compound	symmetry	functional	remark	E_f [eV/atom]
GeO8TiZr2	I-4, tetragonal	r²SCAN	doubtful: it includes the strain energy of another functional's geometry	-3.20